First-principles data

rev-vdW-DF2 run on Ge4Hf3Zr [Cm] (remark: doubtful: it includes the strain energy of another functional's geometry) finished: ΔE_f = -0.64 eV per atom
GGA-PBEsol run on Ni2PdPt [P4/mmm] finished: ΔE_f = -0.02 eV per atom
LDA run on CsF6GaZn [P312] finished: ΔE_f = -2.78 eV per atom
r²SCAN run on Al3GaP2Sb2 [P-4m2] finished: ΔE_f = -0.43 eV per atom
HSE run on GeN4SiZn2 [I-42m] finished: ΔE_f = -0.49 eV per atom
r²SCAN run on NbS2Te2Zr [Cm] (remark: doubtful: it includes the strain energy of another functional's geometry) finished: ΔE_f = -1.11 eV per atom
PET-OMAD-S (machine-learned potential) run on Ag5Cd [P4/mmm] finished: ΔE_f = -0.02 eV per atom
GGA-PBEsol run on AsGa5P4 [Imm2] finished: ΔE_f = -0.39 eV per atom
rVV10 run on SSe7W4 [P3m1] finished: ΔE_f = -0.26 eV per atom
GGA-PBEsol run on As3Ga5Sb2 [Cm] finished: ΔE_f = -0.22 eV per atom
BEEF-vdW run on IrLiS2 [R-3m] finished: ΔE_f = -0.71 eV per atom
TM run on LaRhNiGa2 [I-4m2] finished: ΔE_f = -0.66 eV per atom
HSE run on NbRuTaV [Imma] finished: ΔE_f = -0.31 eV per atom
LDA run on Cl6Ge2Ni [P-3] finished: ΔE_f = -0.86 eV per atom
vdW-DF2 run on Li2TaNbO6 [Amm2] finished: ΔE_f = -2.87 eV per atom
r²SCAN run on AlGaS6Zn3 [R3m] finished: ΔE_f = -0.94 eV per atom